Simulation summary

## CaYCuAg [F-43m], on the lattice of CaYAuAg
LDA results
density of states N(E) averaged over approximately EF ± 0.2 eV: 0.717 states/eV per atom
avg. Fermi velocity vF: 5.232 10⁵ m/s

## Cu3Ni [I4/mmm], on the lattice of Cu3Al
LDA results
density of states N(E) averaged over approximately EF ± 0.2 eV: 0.501 states/eV per atom
avg. Fermi velocity vF: 5.137 10⁵ m/s
max. atomic spin moment ms: 0.000 μB

## Cd₄PbSeTe₄ [No. 139]
LDA (VWN) results
density of states N(E) averaged over approximately EF ± 0.2 eV: 0.378 states/eV per atom

## CrB-type YGe [No. 63], [010], [100] shear strain component = +3.6%
HSE06 results
density of states N(E) averaged over approximately EF ± 0.2 eV: 0.398 states/eV per atom
avg. Fermi velocity vF: 5.676 10⁵ m/s
strain-induced change in total energy: 4.809 meV per atom
σ_shear: 1.901 GPa

## Tl₂SbBi [No. 122]
r²SCAN results
density of states N(E) averaged over approximately EF ± 0.2 eV: 0.149 states/eV per atom

## Pd₂Si₃ [No. 194], +2.4% axial strain along [0001] at fixed cross-section
rev-vdW-DF2 results
density of states N(E) averaged over approximately EF ± 0.2 eV: 0.317 states/eV per atom
strain-induced change in total energy: 6.741 meV per atom
stress along the uniaxial loading direction (positive for tension): 5.286 GPa

## Al₃Co₂Nb₃ [No. 189]
LDA results
density of states N(E) averaged over approximately EF ± 0.2 eV: 1.057 states/eV per atom
max. atomic spin moment ms: 0.000 μB

## NbK₂F₄ [No. 139]
LDA results
density of states N(E) averaged over approximately EF ± 0.2 eV: 0.658 states/eV per atom

## Mo₂N [No. 194]
PBEsol results
density of states N(E) averaged over approximately EF ± 0.2 eV: 0.814 states/eV per atom

## Ta₄SiCN₂ [No. 25]
PBEsol results
remark: doubtful: the average over energy may be far from the value at the Fermi level itself, and can even change the other way
density of states N(E) averaged over approximately EF ± 0.2 eV: 0.333 states/eV per atom

## AlSc₃ [No. 139]
AM05 results
density of states N(E) averaged over approximately EF ± 0.2 eV: 1.346 states/eV per atom
avg. Fermi velocity vF: 1.926 10⁵ m/s

## LuTe [No. 129]
LDA results
density of states N(E) averaged over approximately EF ± 0.2 eV: 0.483 states/eV per atom
avg. Fermi velocity vF: 5.642 10⁵ m/s

## NiCuSb [No. 216]
HSE06 results
density of states N(E) averaged over approximately EF ± 0.2 eV: 0.376 states/eV per atom
avg. Fermi velocity vF: 10.73 10⁵ m/s

## SnHfScN [No. 186]
MS2 results
density of states N(E) averaged over approximately EF ± 0.2 eV: 0.381 states/eV per atom

## NiCo₂Ge₂ [No. 160], at 12 GPa
HSE12 results
density of states N(E) averaged over approximately EF ± 0.2 eV: 0.283 states/eV per atom

## Al₃Ni₂Ti [No. 123]
LDA results
density of states N(E) averaged over approximately EF ± 0.2 eV: 0.563 states/eV per atom